Calculations on monoclinic MgGeO2 (Cm, no. 8) with LDA yield a hole effective mass mh* harmonically averaged over directions of 1.752 mₑ.
Calculations on trigonal WMo3Se3Te5 (P3m1, no. 156) (+1.12% [1-100]/[0001] shear strain) with rev-vdW-DF2 (remark: doubtful) yield a hole effective mass mh* harmonically averaged over directions of 2.602 mₑ.
Calculations on rhombohedral ordered Ge1.5Sn1.5N4 (R-3m, no. 166) (+2% (11-20) biaxial strain) with PBE+D3(BJ) yield a hole effective mass mh* harmonically averaged over directions of 0.754 mₑ.
With r²SCAN, we obtain for NaLuS2 (R-3m) a hole effective mass mh* harmonically averaged over directions of 0.527 mₑ.
Calculations on ottemannite Sn2S3 (Pnma, no. 62) with LDA yield a hole effective mass mh* harmonically averaged over directions of 0.705 mₑ.
Calculations on trigonal ordered CdS0.5Se0.5 (P3m1, no. 156) with PBEsol yield a hole effective mass mh* harmonically averaged over directions of 0.255 mₑ.
With LDA, we obtain for monoclinic Ti3SiO8 (C2, no. 5) (remark: doubtful) a hole effective mass mh* harmonically averaged over directions of 1.433 mₑ.
With PBE, we obtain for rhombohedral magnesium cadmium zinc selenide Mg2CdZn5Se8 (R3m, no. 160) (-1% (0001) biaxial strain) a hole effective mass mh* harmonically averaged over directions of 0.433 mₑ, an E_strain of 1.737 meV per atom and a mean biaxial stress (tension positive) of -1.024 GPa.
Calculations on cubic K2TeCl6 (Fm-3m) with PBE yield a hole effective mass mh* harmonically averaged over directions of 2.184 mₑ.
With vdW-DF-cx, we obtain for rhombohedral Zr3Si3N8 (R-3m, no. 166) a hole effective mass mh* harmonically averaged over directions of 0.623 mₑ.
With LAK, we obtain for rhombohedral yttrium lanthanum aluminum oxide YLaAl2O6 (R3, no. 146) (keeping the YLuAl2O6 lattice) a hole effective mass mh* harmonically averaged over directions of 1.949 mₑ.
Calculations on trigonal Ge2Sc2O5 (P-3m1, no. 164) with rev-vdW-DF2 (remark: doubtful) yield a hole effective mass mh* harmonically averaged over directions of 1.822 mₑ.
Calculations on monoclinic Rb6ClBr5 (C2/m, no. 12) (+0.5% (100) biaxial strain) with PBEsol (remark: doubtful) yield a hole effective mass mh* harmonically averaged over directions of 1.105 mₑ.
Calculations on rhombohedral lithium manganese vanadium oxide Li2MnV3O8 (R3m, no. 160) with PBE (remark: doubtful: the gap is so narrow that the bands may be inverted) yield a hole effective mass mh* harmonically averaged over directions of 2.480 mₑ.
Calculations on monoclinic titanium tungsten oxide TiWO5 (C2, no. 5) (keeping the HfWO5 lattice) with AM05 yield a hole effective mass mh* harmonically averaged over directions of 2.501 mₑ.
With LDA, we obtain for Li2GaScO4 (C2/m) (remark: doubtful) a hole effective mass mh* harmonically averaged over directions of 1.706 mₑ.